First-principles data

When intermetallic K2MgPd2 (P4/nmm) is calculated with DFT (r2SCAN), the α_sol (flat surface) is 37 %, the plasmonic quality factor −ε1/ε2 at 633 nm is 0.86, the optical reflectivity at a wavelength of 633 nm is 56 %, the light transmittance τv of a layer of thickness 10 nm under daylight illumination is 63 %, the difference in %R between polarizations (λ = 633 nm) is 5 points and the second-highest principal plasma energy divided by the highest is 1.
When the sodium copper sulfide NaCu3S8 (R-3) is calculated with DFT (r2SCAN), the ΔHf is -0.3 eV/atom.
We ran PBEsol, harmonic on the titanium tantalum hydride TiTaH4 (P4/mmm) (element: H) and found that its H RMS thermal displacement per Cartesian direction at 298 K from PBEsol is 0.128 Å.
We ran hybrid DFT (HSE06) on Rb2Br3ClF2 (P4mm) and found that its calculated bandgap energy is 3.2 eV.
When NeHg2SbF6 (P2/m) is calculated with r²SCAN+rVV10, the lowest plasma energy Ep over electric-field directions is 0.07 eV, the α_sol (flat surface) is 66 %, the plasmonic quality factor −ε1/ε2 at 633 nm is 0.00 and the optical reflectivity at a wavelength of 633 nm is 36 %.
We ran DFT (PBE) on ordered Ga0.5Al0.5VO4 (Cm) and found that its static dielectric constant is 25.
We ran DFT (r2SCAN) on the yttrium lead carbide Y3PbC (Pm-3m) and found that its ΔHf is -0.7 eV/atom.
When KBa2H2I3 (I4mm) is calculated with DFT (r2SCAN), the ρ is 4.15 g/cm³, the E_compound − E_competing phases is 30 meV atom⁻¹ and the atomisation energy per atom is 3.15 eV/atom.